Computed values

With r²SCAN+rVV10, we obtain for rhombohedral GaS (space group #166) a field gradient Vzz (Ga) of -8.57 ×10²¹ V/m², a field gradient's asymmetry (Ga) of 0.00, a quadrupole coupling size (Ga) of 35.4 MHz, a highest NQR line (Ga) of 17.7 MHz, a field gradient Vzz (S) of -6.05 ×10²¹ V/m² and a field gradient's asymmetry (S) of 0.00.

Calculations on monoclinic K3Pr2YS6 (space group #12) with r²SCAN+rVV10 yield a field gradient Vzz (Y) of 1.23 ×10²¹ V/m² and a field gradient's asymmetry (Y) of 0.03.

Calculations on hexagonal Rb4P2O7 (space group #194) with r²SCAN yield a field gradient Vzz (P) of 7.42 ×10²¹ V/m² and a field gradient's asymmetry (P) of 0.00.

Calculations on orthorhombic LaRh3GeB (space group #63) with r²SCAN yield a field gradient Vzz (La) of 3.53 ×10²¹ V/m², a field gradient's asymmetry (La) of 0.14, a quadrupole coupling size (La) of 17.6 MHz, a highest NQR line (La) of 3.76 MHz, a field gradient Vzz (Ge) of -11.0 ×10²¹ V/m² and a field gradient's asymmetry (Ge) of 0.13.

Calculations on orthorhombic YRhIn2 (space group #63) with r²SCAN yield a field gradient Vzz (Y) of 8.08 ×10²¹ V/m², a field gradient's asymmetry (Y) of 0.85, a field gradient Vzz (Rh) of 4.70 ×10²¹ V/m², a field gradient's asymmetry (Rh) of 0.90, a field gradient Vzz (In) of 8.70 ×10²¹ V/m² and a field gradient's asymmetry (In) of 0.24.

Calculations on LaGaTeO6 (space group P-31c) with r²SCAN yield a field gradient Vzz (La) of -11.1 ×10²¹ V/m², a field gradient's asymmetry (La) of 0.00, a quadrupole coupling size (La) of 55.5 MHz, a highest NQR line (La) of 11.9 MHz, a field gradient Vzz (Ga) of 1.52 ×10²¹ V/m² and a field gradient's asymmetry (Ga) of 0.00.

Calculations on monoclinic Pt3RhTe8 (space group #12) with r²SCAN+rVV10 yield a field gradient Vzz (Rh) of 3.81 ×10²¹ V/m² and a field gradient's asymmetry (Rh) of 0.19.

With r²SCAN, we obtain for monoclinic Rh2CuZn6 (space group #12) a field gradient Vzz (Rh) of -3.97 ×10²¹ V/m², a field gradient's asymmetry (Rh) of 0.30, a field gradient Vzz (Cu) of 4.48 ×10²¹ V/m², a field gradient's asymmetry (Cu) of 0.10, a quadrupole coupling size (Cu) of 23.8 MHz and a highest NQR line (Cu) of 11.9 MHz.

With r²SCAN+U, we obtain for NiHfTeO6 (space group P-31c) a field gradient Vzz (Ni) of -0.31 ×10²¹ V/m², a field gradient's asymmetry (Ni) of 0.00, a quadrupole coupling size (Ni) of 1.22 MHz, a highest NQR line (Ni) of 0.609 MHz, a field gradient Vzz (Hf) of 25.3 ×10²¹ V/m² and a field gradient's asymmetry (Hf) of 0.00.

Calculations on BaSrCa2Pd (space group P4/mmm) with r²SCAN yield a field gradient Vzz (Ba) of -7.97 ×10²¹ V/m², a field gradient's asymmetry (Ba) of 0.00, a quadrupole coupling size (Ba) of 45.5 MHz, a highest NQR line (Ba) of 22.7 MHz, a field gradient Vzz (Sr) of -0.95 ×10²¹ V/m² and a field gradient's asymmetry (Sr) of 0.00.

With r²SCAN, we obtain for tetragonal BaMg2GaSi (space group #107) a field gradient Vzz (Ba) of 7.14 ×10²¹ V/m², a field gradient's asymmetry (Ba) of 0.00, a quadrupole coupling size (Ba) of 40.7 MHz, a highest NQR line (Ba) of 20.4 MHz, a field gradient Vzz (Mg) of -0.69 ×10²¹ V/m² and a field gradient's asymmetry (Mg) of 0.55.

With r²SCAN, we obtain for orthorhombic BaCu2AlS4 (space group #23) a field gradient Vzz (Ba) of 4.92 ×10²¹ V/m², a field gradient's asymmetry (Ba) of 0.04, a quadrupole coupling size (Ba) of 28.1 MHz, a highest NQR line (Ba) of 14.0 MHz, a field gradient Vzz (Cu) of 4.11 ×10²¹ V/m² and a field gradient's asymmetry (Cu) of 0.76.

Calculations on Ta4Ru (space group I4/m) with r²SCAN yield a field gradient Vzz (Ta) of 8.10 ×10²¹ V/m², a field gradient's asymmetry (Ta) of 0.21, a quadrupole coupling size (Ta) of 621 MHz, a highest NQR line (Ta) of 132 MHz, a field gradient Vzz (Ru) of 5.69 ×10²¹ V/m² and a field gradient's asymmetry (Ru) of 0.00.

With r²SCAN, we obtain for tetragonal Sr3Rh2O7 (space group #139) a field gradient Vzz (Rh) of -3.30 ×10²¹ V/m² and a field gradient's asymmetry (Rh) of 0.00.

With r²SCAN, we obtain for Ag2ScF5 (space group Pnma) a field gradient Vzz (Ag) of -3.21 ×10²¹ V/m², a field gradient's asymmetry (Ag) of 0.85, a field gradient Vzz (Sc) of -2.29 ×10²¹ V/m², a field gradient's asymmetry (Sc) of 0.25, a quadrupole coupling size (Sc) of 12.2 MHz and a highest NQR line (Sc) of 2.60 MHz.

With r²SCAN, we obtain for orthorhombic CaPa2MoO8 (space group #65) a field gradient Vzz (Ca) of 4.90 ×10²¹ V/m², a field gradient's asymmetry (Ca) of 0.65, a quadrupole coupling size (Ca) of 4.83 MHz, a highest NQR line (Ca) of 0.990 MHz, a field gradient Vzz (Mo) of 7.32 ×10²¹ V/m² and a field gradient's asymmetry (Mo) of 0.67.

Calculations on NaInBr2 (space group Fd-3m) with r²SCAN+rVV10 yield a field gradient Vzz (Na) of -0.27 ×10²¹ V/m², a field gradient's asymmetry (Na) of 0.00, a quadrupole coupling size (Na) of 0.672 MHz, a highest NQR line (Na) of 0.336 MHz, a field gradient Vzz (In) of 1.11 ×10²¹ V/m² and a field gradient's asymmetry (In) of 0.00.

With r²SCAN, we obtain for monoclinic LaFe3Al9 (space group #12) a field gradient Vzz (La) of 8.60 ×10²¹ V/m², a field gradient's asymmetry (La) of 0.71, a quadrupole coupling size (La) of 42.8 MHz and a highest NQR line (La) of 8.68 MHz.

With r²SCAN, we obtain for tetragonal Nb2Ru5CuB2 (space group #127) a field gradient Vzz (Nb) of 3.49 ×10²¹ V/m², a field gradient's asymmetry (Nb) of 0.02, a quadrupole coupling size (Nb) of 27.0 MHz, a highest NQR line (Nb) of 4.50 MHz, a field gradient Vzz (Cu) of 0.16 ×10²¹ V/m² and a field gradient's asymmetry (Cu) of 0.00.

Calculations on orthorhombic NiIrVS4 (space group #74) with r²SCAN yield a field gradient Vzz (Ni) of 4.23 ×10²¹ V/m², a field gradient's asymmetry (Ni) of 0.37, a quadrupole coupling size (Ni) of 16.6 MHz, a highest NQR line (Ni) of 8.48 MHz, a field gradient Vzz (V) of -2.99 ×10²¹ V/m² and a field gradient's asymmetry (V) of 1.

Calculations on monoclinic SrMnInCl5 (space group #15) with r²SCAN+U+rVV10 yield a field gradient Vzz (Sr) of -4.59 ×10²¹ V/m², a field gradient's asymmetry (Sr) of 0.28, a quadrupole coupling size (Sr) of 33.8 MHz, a highest NQR line (Sr) of 5.60 MHz, a field gradient Vzz (Mn) of -1.79 ×10²¹ V/m² and a field gradient's asymmetry (Mn) of 0.73.

With r²SCAN+rVV10, we obtain for monoclinic Ag2CdSnSeS3 (space group #8) a field gradient Vzz (Se) of 27.6 ×10²¹ V/m² and a field gradient's asymmetry (Se) of 0.53.

With r²SCAN, we obtain for monoclinic NaTlCrO4 (space group #11) a field gradient Vzz (Na) of -0.58 ×10²¹ V/m², a field gradient's asymmetry (Na) of 0.07, a quadrupole coupling size (Na) of 1.45 MHz, a highest NQR line (Na) of 0.727 MHz, a field gradient Vzz (Tl) of -9.28 ×10²¹ V/m² and a field gradient's asymmetry (Tl) of 0.04.

Calculations on orthorhombic Nb4Ir5Ga (space group #47) with r²SCAN yield a field gradient Vzz (Ga) of 5.95 ×10²¹ V/m², a field gradient's asymmetry (Ga) of 0.45, a quadrupole coupling size (Ga) of 24.6 MHz and a highest NQR line (Ga) of 12.7 MHz.

Calculations on SrRh3Ga2 (space group P6/mmm) with r²SCAN yield a field gradient Vzz (Sr) of 3.49 ×10²¹ V/m², a field gradient's asymmetry (Sr) of 0.00, a quadrupole coupling size (Sr) of 25.7 MHz, a highest NQR line (Sr) of 4.29 MHz, a field gradient Vzz (Rh) of -6.46 ×10²¹ V/m² and a field gradient's asymmetry (Rh) of 0.80.

Calculations on tetragonal Hf4MoGe3 (space group #140) with r²SCAN yield a field gradient Vzz (Hf) of -5.99 ×10²¹ V/m², a field gradient's asymmetry (Hf) of 0.35, a quadrupole coupling size (Hf) of 488 MHz, a highest NQR line (Hf) of 103 MHz, a field gradient Vzz (Mo) of -7.76 ×10²¹ V/m² and a field gradient's asymmetry (Mo) of 0.00.

Calculations on tetragonal BaLa2Zn (space group #123) with r²SCAN yield a field gradient Vzz (Ba) of -8.31 ×10²¹ V/m², a field gradient's asymmetry (Ba) of 0.00, a quadrupole coupling size (Ba) of 47.4 MHz, a highest NQR line (Ba) of 23.7 MHz, a field gradient Vzz (La) of 9.00 ×10²¹ V/m² and a field gradient's asymmetry (La) of 0.00.

With r²SCAN, we obtain for tetragonal CaNiCuP2 (space group #119) a field gradient Vzz (P) of 7.01 ×10²¹ V/m² and a field gradient's asymmetry (P) of 0.06.

With r²SCAN, we obtain for tetragonal La2AgIn7 (space group #99) a field gradient Vzz (Ag) of -0.52 ×10²¹ V/m² and a field gradient's asymmetry (Ag) of 0.00.

With r²SCAN, we obtain for CoNi2Pt6 (space group P-1) a field gradient Vzz (Co) of -3.77 ×10²¹ V/m², a field gradient's asymmetry (Co) of 0.37, a quadrupole coupling size (Co) of 38.3 MHz, a highest NQR line (Co) of 8.08 MHz, a field gradient Vzz (Ni) of 2.55 ×10²¹ V/m² and a field gradient's asymmetry (Ni) of 0.78.

With r²SCAN, we obtain for hexagonal Th2ScB6C3 (space group #191) a field gradient Vzz (Th) of -12.1 ×10²¹ V/m², a field gradient's asymmetry (Th) of 0.00, a quadrupole coupling size (Th) of 910 MHz, a highest NQR line (Th) of 273 MHz, a field gradient Vzz (Sc) of -0.13 ×10²¹ V/m² and a field gradient's asymmetry (Sc) of 0.00.

With r²SCAN+U, we obtain for cubic NiRhF6 (space group #225) a field gradient Vzz (Ni) of -3.37 ×10²¹ V/m², a field gradient's asymmetry (Ni) of 0.00, a quadrupole coupling size (Ni) of 13.2 MHz, a highest NQR line (Ni) of 6.60 MHz, a field gradient Vzz (Rh) of -25.3 ×10²¹ V/m² and a field gradient's asymmetry (Rh) of 0.00.